G-phase Zr$_6$Co$_{16}$Ge$_7$ by r2SCAN meta-GGA => shortest Co–Ge distance 2.37 angstrom, shortest Zr–Co distance 2.79 angstrom
monoclinic CaMnGe$_2$ (P2$_1$/m) by r2SCAN meta-GGA => average atomic basin volume of calcium from Bader analysis 14.6 Å^3, average atomic basin volume of manganese from Bader analysis 15.1 Å^3, average atomic basin volume of germanium from Bader analysis 25.7 Å^3
tetragonal Sr$_2$RhCu$_3$Sb$_4$ (P$\bar{4}$m2) by r2SCAN meta-GGA => average atomic basin volume of strontium from Bader analysis 19.3 Å^3, average atomic basin volume of rhodium from Bader analysis 22.4 Å^3, average atomic basin volume of copper from Bader analysis 16.6 Å^3, average atomic basin volume of antimony from Bader analysis 28.3 Å^3
SrMg8Al4 (I4/mmm) by r2SCAN meta-GGA => shear elastic modulus 30.7 GPa, Young's modulus of elasticity 75.7 GPa, Poisson's ratio (μ) 0.23, ρ$_{calc}$ 2.27 g/cm³, bulk modulus of elasticity 47.4 GPa, Ranganathan–Ostoja-Starzewski anisotropy index 0.11
orthorhombic LaCo$_5$Zn$_7$ (Imm2) by r2SCAN meta-GGA => magnetization M 0.6 Bohr magnetons per atom
rhombohedral Li$_2$MgHgI$_6$ (R3) by r2SCAN+rVV10 => m$_h$ (∥ ab) 3.4 m_0, m$_h$* (∥ c) 0.51 m_0
YMgPd2Ga2 (P-3m1) by r2SCAN meta-GGA => Ga quadrupolar coupling constant C$_Q$ (absolute value) 34.7 MHz, highest nuclear quadrupole resonance frequency of gallium 17.4 MHz
tetragonal Ta$_3$Nb$_4$ (I4/mmm) by r2SCAN meta-GGA => average volume per atom 18 Å3/atom
diindium pentatelluride(I) by r2SCAN+rVV10 => C11 48.8 GPa, C12 13.6 GPa, C13 11.4 GPa, C22 32.2 GPa, C23 9.1 GPa, C33 28.3 GPa
cubic V$_6$GaSn (Pm$\bar{3}$) by r2SCAN meta-GGA (remark: metallic, and in good metals electrons carry most of the heat) => bulk/shear modulus ratio 1.73, longitudinal sound velocity 5.68 km s⁻¹, shear wave velocity 3.25 km s⁻¹, mean sound velocity v$_m$ 3.61 km s⁻¹, Debye temperature θ$_D$ 436 K, theoretical minimum κ$_L$ 1.1 W/mK; vs observed: V3Ga0.5Sn0.5 (alloy, beta-W, Pm-3n): Debye temperature 340 K (Debye fit to 119Sn thermal shift; differs from recoil-free-fraction value, Mössbauer thermal shift)
TbGa6 (P4/nbm) by r2SCAN meta-GGA => lightness (L*) 84, redness (a*) 2, CIE b* -2, CIELAB chroma 3
Pt2Cu2Au3 (P-1) by r2SCAN meta-GGA => orbital-resolved DOS at E$_F$ for Pt 5d (eV⁻¹ per Pt atom) 0.45, orbital-resolved DOS at E$_F$ for Cu 3d (eV⁻¹ per Cu atom) 0.11, orbital-resolved DOS at E$_F$ for Au 5d (eV⁻¹ per Au atom) 0.10
tetragonal ScNiPt$_4$Ga$_2$ (P4/mmm) by r2SCAN meta-GGA => plasma energy 3.86 eV, rms electron group velocity at E$_F$ 4.83 ×10⁵ m/s, ρ$_{0λ}$ product 17.7 ×10⁻¹⁶ Ω m², minimum plasma energy ħω_p 3.57 eV, maximum plasma energy ħω_p 4.37 eV, product of bulk resistivity and mean free path (ρ$_{0λ}$) along the optimal axis 14.6 ×10⁻¹⁶ Ω m²
orthorhombic TiV$_{14}$W (Cmmm) by r2SCAN meta-GGA => ρ × λ (worst axis) 9.72 ×10⁻¹⁶ Ω m², transport spin polarization 6 %
trigonal YScTe$_2$ (P$\bar{3}$m1) by r2SCAN+rVV10 => average volume per atom 27 Å3/atom
orthorhombic BaIn$_2$Se$_4$ (Fddd) by r2SCAN+rVV10 => electron effective mass m$_e$* along the a direction 0.17 m_0, m$_e$*[001] 0.35 m_0, electron effective mass m$_e$* along the b direction 0.36 m_0